First-principles data

Within MACE-MPA-0 (machine-learned potential), BaSc2S4O12 in P-1 is found to have an E_f of -2.26 eV per atom.
Sc₃Sb₂Te in #12 (C2/m ordering) was studied in r2SCAN, where its E_f equals -1.22 eV per atom.
Within SevenNet-0 (machine-learned potential), NbTi₄C₃N₂ in #166 is found to have an E_f of -1.22 eV per atom.
La₄SbSe₂S in #69 was studied in SevenNet-l3i5 (machine-learned potential), where its E_f equals -1.84 eV per atom.
Co₉WTa₂ in #160 was studied in LDA (remark: doubtful: it includes the strain energy of another functional's geometry), where its E_f equals -0.25 eV per atom.
Pt₃MoSe₈ in #12 was studied in HSE06 (remark: doubtful: it includes the strain energy of another functional's geometry), where its E_f equals -0.38 eV per atom.
Al₂Ru in #63 was studied in PET-OMat-S (machine-learned potential), where its E_f equals -0.62 eV per atom.
ordered Hf₁.₅Ti₁.₅Ir in #155 was studied in PBEsol+SOC (remark: doubtful: it includes the strain energy of another functional's geometry), where its E_f equals -0.51 eV per atom.
Hf3ScBi2 in P-4m2 was studied in r2SCAN, where its E_f equals -0.14 eV per atom.
Au5Si in Amm2 was studied in r2SCAN, where its E_f equals 0.14 eV per atom.
LuLiH₄ in #88 was studied in PET-MAD-S 1.6 (machine-learned potential), where its E_f equals -0.54 eV per atom.
Within PET-OMat-S (machine-learned potential), ordered Ga₀.₇₅Al₀.₂₅P₀.₂₅As₀.₇₅ in #156 is found to have an E_f of -0.38 eV per atom.
Within HSE06, Rb₃AsS₄ in #217 is found to have an E_f of -0.94 eV per atom.
ordered Pd₂Ge₀.₅Si₀.₅ in #123 was studied in PET-OMat-S (machine-learned potential), where its E_f equals -0.54 eV per atom.
GeCSi₆ in #35 was studied in AM05 (remark: doubtful: it includes the strain energy of another functional's geometry), where its E_f equals 0.29 eV per atom.
Within OFR2, NbMo3Se7Te in P3m1 (remark: doubtful: it includes the strain energy of another functional's geometry) is found to have an E_f of -0.72 eV per atom.